Computed values

Compound  Space group  System  Functional  Remark  Result
In-Ga-Zn oxide (amorphous, 3:1:1 metal atomic ratio)  -  O atom (bonded to 3 In and 1 Zn; 3.15 Å from the defect) at an O vacancy holding one H (charge +1; as H on metal; the missing O was bonded to 2 In and 2 Zn; nearest metals Zn at 1.7 Å, Zn at 1.8 Å, In at 2.5 Å, In at 2.7 Å and Zn at 3.6 Å)  r²SCAN  such values missed their lab check; a learned potential made the glass  quadrupole coupling C_Q of ¹⁷O -1.85 MHz; field-gradient asymmetry η 0.73
gaseous Zn(allyl)Me  -  name: (allyl)(methyl)zinc  G0W0@ωB97X-D3(BJ)//ωB97X-D3(BJ)  not checked against measurements  binding energy of occupied level 8 (counted from the highest, with levels of like energy grouped) 14.3 eV; binding energy of occupied level 9 (counted from the highest, with levels of like energy grouped) 15.6 eV; binding energy of occupied level 10 (counted from the highest, with levels of like energy grouped) 16.6 eV; binding energy of occupied level 11 (counted from the highest, with levels of like energy grouped) 16.8 eV; binding energy of occupied level 12 (counted from the highest, with levels of like energy grouped) 18.3 eV; binding energy of occupied level 13 (counted from the highest, with levels of like energy grouped) 21.5 eV
In-Ga-Zn oxide (amorphous, 3:2:1 metal atomic ratio)  -  Ga atom (neighbours O at 1.84, 1.84 and 1.95 Å; H at 1.60 Å; nearest metal Zn at 2.83 Å; 1.6 Å from the defect) at an O vacancy holding one H (charge +1; as H on metal; the missing O was bonded to 1 In, 1 Ga and 2 Zn; nearest metals Ga at 1.9 Å, Zn at 2.3 Å, In at 2.5 Å, Zn at 2.6 Å and Ga at 3.2 Å)  HSE06 on r²SCAN geometries  such values missed their lab check; a learned potential made the glass; includes a lasting rearrangement of the glass  quadrupole coupling C_Q of ⁷¹Ga -21.8 MHz; field-gradient asymmetry η 0.82
hydroxyl-covered wurtzite-type ZnO(0001) bearing 5.6 bridge-bonded OH groups per square nanometer  -  Si atom (bonded to 3 H and Si, and to O of the surface) of intact adsorbed Si2H6, coverage = 0.92/nm2  PBEsol ΔSCF on r²SCAN+rVV10 geometries  its lab check passed, but had no case like this; the slab has an unscreened polarization field; the slab's own field lowers the top's lines by roughly 0.2 eV against the substrate's; at best metastable, as a reacted form is lower; a bond of the surface opens  core-level Si 2p3/2 binding energy (from the vacuum level of the adsorbate-free surface, calibrated to one measured line) 104.10 eV
Ga-Zn-O in the amorphous phase (Ga:Zn at. ratio 1:1)  -  O atom (bonded to 1 Ga and 2 Zn at 1.80 to 1.93 Å), melt-quench model no. 5, without defects  r²SCAN  such values missed their lab check; a learned potential made the glass  quadrupole coupling C_Q of ¹⁷O 5.46 MHz; field-gradient asymmetry η 0.25
interstitial B near the interface of HfO2/SiO2 on Si(001) (model 2)  -  0.0 Å into the amorphous SiO2 from interface 3, the second interface of SiO2 with HfO2, bonded to 2 O at charge +3, bonded to 2 Hf + 1 O at charge -1  HSE  one site in one model; one charge is only metastable; a lower electronic state wasn't relaxed; a little of the charge lies in the stack's own bands; has a partly filled orbital; this method missed its lab check  transition level above valence band of Si (0/-1) 1.55 eV; transition level below conduction band of Si (0/-1) -0.42 eV; transition level above valence band of amorphous HfO2 (0/-1) 4.29 eV; transition level below conduction band of amorphous HfO2 (0/-1) 1.26 eV; transition level above valence band of amorphous SiO2 (0/-1) 5.13 eV; transition level below conduction band of amorphous SiO2 (0/-1) 2.34 eV
MoCl5/freestanding 1L-MoS2 with V_S in the top S plane at a concentration of 1 per 16 sites of that plane  -  0.72 intact molecules per nm²  rev-vdW-DF2//r²SCAN+rVV10  not checked against measurements; the gap nearly closes, so it's sensitive to the cell and method; at best metastable, as a reacted form is lower in r2SCAN+rVV10  adsorption energy (negative if bound) -0.55 eV
aqueous-phase reaction H2O2 + SiF(NH2)2(N(SiH3)2) → SiF(NH2)2(OOH) + SiH3(NHSiH3)  -  1 M in pure H2O, no dissociation, no explicit solvent waters  LC-ωPBE-D3(BJ)/SMD//B3LYP-D4  checked against only a few measurements  Gibbs energy of reaction at 25 °C -10.1 kJ/mol
ZnEt2 adsorbed on bare RuO2(110)  -  coverage 0.85 per nm², intact  rev-vdW-DF2  the same calculation in r2SCAN+rVV10 missed its lab check; at best metastable, as a reacted form is lower in r2SCAN+rVV10  adsorption energy (negative if bound) -1.40 eV
polar Pca2₁ phase of HfO2 with 6.25 cat.% La and 6.25 cat.% Nb  -  uniform switching with polar-spacer interchange, (001) film, ε_biax = 0%, one quasirandom Hf28La2Nb2O64 cell  GGA-PBEsol  the same calculation in r2SCAN+rVV10 missed its lab check; real films switch at far lower fields  intrinsic coercive field from the path's steepest slope (forward) 14.3 MV/cm; intrinsic coercive field from the path's steepest slope (backward) 23.6 MV/cm
B1-phase ZnO with Ca occupying 16.7% of cation sites  -  relaxed lattice parameters and positions (zero stress), one Zn40Ca8O48 SQS, no configurational averaging  r²SCAN+rVV10  -  volume per cation site 20.51 Å³
one N atom replacing one O atom in amorphous In-Ga-Zn oxide (In:Ga:Zn atomic ratio 1:2:1)  -  O site, d(Ga–O) = 1.82, 1.87 Å and d(In–O) = 2.08 Å in the defect-free cell  HISS  a learned potential made the glass; not checked against measurements, and a related check on crystals missed; a single hole may be bound too weakly; one site in one model; includes a lasting rearrangement of the glass  effective correlation energy U 0.99 eV
tetragonal (P42/nmc) Hf0.5Zr0.5O2:La,F with La at a cation-site fraction of 12.5% and F at an anion-site fraction of 6.25%  -  relaxed lattice parameters and positions (zero stress), one Hf14Zr14La4O60F4 SQS, no configurational averaging  r²SCAN  the same calculation in r2SCAN+rVV10 missed its lab check; the tetragonal cell is distorted, and is tetragonal only on average  mean static permittivity (at fixed strain) 31.0; lowest principal static permittivity (at fixed strain) 26.1; middle principal static permittivity (at fixed strain) 31.7; highest principal static permittivity (at fixed strain) 35.2
CHCHC(C)CHCH(ads) → CHCHCCHCH(ads) + C(ads) on HfSi(210) with Si termination, indexed with axes b < c < a  -  -  r²SCAN+rVV10//rev-vdW-DF2  not checked against measurements; the surface itself rearranges  reaction energy (each species adsorbed separately) 0.25 eV
the reaction CoH(PF3)4* → CoH(PF3)3* + PF3* on Co/Si-terminated CoSi2(110)  -  -  optB88-vdW//rev-vdW-DF2  the same calculation in rev-vdW-DF2 missed its lab check  activation barrier from the adsorbed reactant 1.38 eV; energy of the transition state relative to the gas-phase reactant 0.63 eV
monoclinic HfO2  #14  S incorporated on the O sublattice adjacent to Y incorporated on the Hf sublattice, charge 0, spin 1/2, on the O site with 3 Hf at a mean 2.08 Å, about C1 symmetry, nucleus: Hf with 6 O at 2.05 to 2.24 Å and 1 S at 2.44 Å, 2.44 Å from the atom with the most spin  HSE  this charge is never the stable one  net spin on the atom (in its Voronoi cell) 0.011 electrons; net p spin on the atom (in its PAW sphere) 0.001 electrons; net d spin on the atom (in its PAW sphere) 0.006 electrons
the aqueous cleavage of the Si-O bond of Si(OSiH3)(OH)2-OSiH3 (a cluster model of SiO2) by water  -  1 further explicit water, in pure water, associative path  r²SCAN-D4/SMD//B3LYP-D4  this method missed its lab check  Gibbs energy barrier at 25 °C (largest rise from the reactants or any minimum reached first) 100.4 kJ/mol; log10 of the Eyring rate per bond in s⁻¹ (25 °C, in pure water) -4.8
gas-phase dissociative ionization e⁻ + Pd(NH2)(hfac) → Pd(hfac)⁺ + NH2 + 2 e⁻  -  hfac: hexafluoroacetylacetonato  B2GP-PLYP-D3(BJ)//ωB97X-D3(BJ)  not checked against measurements  thermochemical threshold energy at 0 K 10.91 eV
hydroxylated rutile SnO2(110) with 4.7 terminal OH and 4.7 bridging OH per nm²  -  reaction O-InCl2* + H2O → O-InCl(OH)* + HCl (co-reactant's ligand exchange; following O-H* + InCl3 → O-InCl2* + HCl; the grafted In is bonded to one O and one OH of the surface), 1.29 nm² surface cell  transition-state theory on HSE06-D3(BJ)//r²SCAN+rVV10  r2SCAN+rVV10 missed its lab check on barriers; sensitive to the slab's thickness; the products lie above the transition state  log10 of the rate of crossing the barrier in s⁻¹ (from the gas at 1 Torr, per free site, 200 °C) 0.0; log10 of the rate of crossing the barrier in s⁻¹ (from the gas at 1 Torr, per free site, 300 °C) 0.3; log10 of the rate of crossing the barrier in s⁻¹ (from the gas at 1 Torr, per free site, 400 °C) 0.5; log10 of the rate constant of crossing the barrier in s⁻¹ (from the adsorbed state, 100 °C) -1.2; log10 of the rate constant of crossing the barrier in s⁻¹ (from the adsorbed state, 200 °C) 1.7; log10 of the rate constant of crossing the barrier in s⁻¹ (from the adsorbed state, 300 °C) 3.6
amorphous In-Ga-Zn oxide (In:Ga:Zn = 4:1:1)  -  O atom (bonded to 4 In; 3.26 Å from the defect) at interstitial H (charge -1; as H on metal; nearest metals In at 1.8 Å, Zn at 2.0 Å, In at 2.6 Å, Ga at 3.0 Å and Ga at 3.2 Å)  r²SCAN  not checked against measurements; a learned potential made the glass; usually not the lowest form at this charge; without the cell's charged background, about 0.2 eV higher per unit of positive charge; with the core hole its sign may differ  initial-state O 1s binding-energy shift (relative to its element's mean in the defect-free film) 0.33 eV; initial-state O 1s binding-energy shift (relative to the same atom without the defect) 0.24 eV
In-Ga-Zn oxide (amorphous, 5:1:6 metal atomic ratio)  -  Zn atom (with a share of the trapped electrons; neighbours O at 1.93, 2.08 and 2.13 Å; nearest metal Zn at 2.46 Å; 1.64 Å from the defect) at an O vacancy with one H 2.7 Å away (charge -1; as H on metal; the missing O was bonded to 1 In and 3 Zn; the metals nearest to the vacant site are Zn at 1.6 Å, Zn at 1.8 Å, In at 2.0 Å, Zn at 2.2 Å and Zn at 3.1 Å)  HSE06 ΔSCF on r²SCAN geometries  not checked against measurements; a learned potential made the glass; it may ionize in a larger cell; metals trap two of the electrons, and in HSE06 such forms are almost never as stable as charge +1; without the cell's charged background, about 0.2 eV higher per unit of positive charge  core-level Zn 2p binding-energy shift (relative to its element's mean in the defect-free film) -0.34 eV
rutile TiO2  -  Pd incorporated on the Ti sublattice, charge 0, atom: O with 2 Ti at 1.94 to 1.97 Å and 1 Pd at 1.99 Å, 2.0 Å from the defect  HSE06 ΔSCF on r²SCAN geometries  such values missed their lab check  core-level O 1s binding-energy shift (relative to the perfect crystal) 0.14 eV
one oxygen atom introduced into the amorphous Ru50Ti50 structure  -  in one cell, at the most stable site, with nearby atoms Ti 1.99, Ti 2.04, Ti 2.06, Ti 2.07, Ru 2.15 Å away  r²SCAN  a learned potential made the glass  Bader charge of O -1.35 e; rough partial volume of O 4.0 Å³; largest displacement of a host atom (one of Ru) 0.22 Å
2×2 Al adatom structure of clean AlN(000-1)  -  reaction NH2N(CH3)2(g) → NH2* + N(CH3)2* (dissociative adsorption; NH2 goes to the N rest atom and N(CH3)2 to the Al adatom) at an adatom and the nearest rest atom (bare Al and bare N), 1.00 nm² surface cell  r²SCAN+rVV10  this method missed its lab check on barriers; a state may be no true minimum  reverse barrier 1.56 eV
transition structure of the aqueous acid hydrolysis (H3O⁺) of Hf-O in the Hf(OH)F2-OHf(OH)3 model cluster of HfO2  -  3 further explicit waters, etchant at 1 mol/L, hydrolysis; at this point: Hf-O breaks  ωB97M-V/SMD//B3LYP-D4  -  Hf-O Wiberg bond order (bond to the leaving group) 0.05; intrinsic atomic orbital charge on the central Hf 1.90 e; intrinsic atomic orbital charge on the leaving O -0.84 e
Ge(100)-p(2×2) (clean, buckled dimers)  -  Cl atom (bonded to Ti, and to Ge of the surface) of intact adsorbed TiCl4, coverage = 0.78/nm2  r²SCAN ΔSCF on r²SCAN+rVV10 geometries  not checked against measurements  core-level Cl 2p3/2 binding-energy shift (relative to Cl bonded to Ti in gaseous TiCl4) -2.22 eV; initial-state part of the Cl 2p3/2 shift (relative to Cl bonded to Ti in gaseous TiCl4) -0.16 eV; final-state (screening) part of the Cl 2p3/2 shift (relative to Cl bonded to Ti in gaseous TiCl4) -2.06 eV
3C-SiC:Be (F-43m, [Be] = 1.5×10²¹ cm⁻³, 3.12% of C sites)  -  ordered doping, neutral -42m-symmetry centers, lattice parameters constrained to undoped r2SCAN values, excluding spin-orbit coupling  r²SCAN  not checked against measurements; another form is close in energy, and other methods may prefer it  magnetic moment per dopant 2 μB; magnetic moment on Be 0.42 μB; magnetic moment on Be's neighbors 0.39 μB
gaseous In(allyl)  -  name: (allyl)indium  binary-encounter-Bethe (BEB) theory on G0W0 levels//ωB97X-D3(BJ)  not checked against measurements; a structure keeps a stray imaginary mode  total electron-impact ionization cross section at 50 eV 13.0 Å²; total electron-impact ionization cross section at 70 eV 13.4 Å²; total electron-impact ionization cross section at 100 eV 12.9 Å²; total electron-impact ionization cross section at 200 eV 10.2 Å²; total electron-impact ionization cross section at 500 eV 6.05 Å²; total electron-impact ionization cross section at 1000 eV 3.70 Å²
perovskite KNbO3  -  (111) film at +2% biaxial strain, space group Cm  r²SCAN+rVV10  not checked against measurements  share of O in the valence band edge 1; share of Nb in the conduction band edge 0.80; share of O in the conduction band edge 0.18
the gas-phase reaction MoO2Br2 + SiF(OSiH3)3 → MoO(OSi(OSiH3)3)Br2F  -  second reactant: a molecular model of a fluoride; surface modeled: silica  PW6B95-D3(BJ)//ωB97X-D3(BJ)  not checked against measurements  reaction enthalpy at 298 K -14.6 kJ/mol
In-Ga-Zn oxide (amorphous, 1:4:1 metal atomic ratio)  -  O atom (neighbours Ga at 1.83 Å (which has 5 O), Ga at 1.85 Å (5 O), In at 2.35 Å (7 O)), melt-quench model no. 5, without defects  r²SCAN ΔSCF  not checked against measurements; a learned potential made the glass  core-level O 1s binding-energy shift (relative to its element's mean in the defect-free film) -0.76 eV
HBr/Y2O3(111) (bixbyite phase, coverage 4.6 nm⁻², clean starting surface)  -  reaction HBr(g) → HBr(surface, split or whole), 1.94 nm² surface cell  RPBE//r²SCAN+rVV10  not checked against measurements; a rebuilt layer, which a real surface needn't reach  mean reaction energy (from zero up to this coverage) -1.72 eV; mean reaction energy (from 3.1 per nm² up to this coverage) -1.09 eV